DFT results

According to optB86b-vdW, In8Se7S in P3m1 (remark: doubtful: it includes the strain energy of another functional's geometry) has an E_form of -0.49 eV/atom.
According to PBE, SnWO5 (tin tungsten oxide) in Pm, no. 6 (-1.2% uniaxial strain along [001]) has a cell parameter a of 3.833 Å, a cell length b of 3.800 Å, a unit cell dimension c of 6.753 Å, a density of 6.509 g cm⁻³, an avg. NN distance rNN of 1.910 Å and a shortest center-to-vertex distance in the W coordination polyhedron of 1.809 Å.
At the PBE level, TaWMo2P4 in Pmm2 shows a volume per atom of 14.9 Å³/atom.
At the PBEsol level, MgZn2PAs in P3m1, no. 156 shows a wavenumber of the lowest-lying optical phonon at the Brillouin zone centre (negative if imaginary) of 86.87 cm⁻¹.
According to LDA, Li2TaVO6 (lithium tantalum vanadium oxide) in R3, no. 146 has a computed band gap of 2.37 eV.
At the PET-OMAD-S (machine-learned potential) level, Cs2Te3 (cesium telluride) in Cmc21, no. 36 (+0.75% shear strain between [100] and [010]) shows a ΔE vs. the undeformed cell of 0.054 meV atom⁻¹ and a stress in shear of 0.053 GPa.
According to r2SCAN+rVV10, WMo3Te8 (tungsten molybdenum telluride) in P-6m2, no. 187 (+3% uniaxial strain along [1-100]) has a mh* (harmonic average over directions) of 1.288 m₀.
According to rev-vdW-DF2, the Co-Ni-Cu compound Co3Ni2Cu in P-3m1, no. 164 has an E_form of 0.01 eV/atom.
At the optB88-vdW level, HfZrTi2Ge4Si4 in C222 (+1.5% uniaxial strain along [010], other dimensions held) shows a density of states N(E) averaged over approximately EF ± 0.4 eV of 0.380 states/eV per atom.
According to r²SCAN, Cs3MnO3 (cesium manganese oxide) in P21/c, no. 14 has a magnetic moment of 0.00 μ_B/atom.
At the HSE06@PBE level, NaAgClBr in R3m (-0.75% biaxial strain in the (0001) plane) shows a computed band gap of 3.62 eV.
At the PBE+D3(BJ) level, InBNAs in P-6m2, no. 187 shows a density of 4.904 g cm⁻³, an avg. NN distance rNN of 2.011 Å, a cell parameter a of 3.483 Å, a unit cell dimension c of 6.914 Å and an average distance from the In site to its 3 nearest neighbors of 2.011 Å.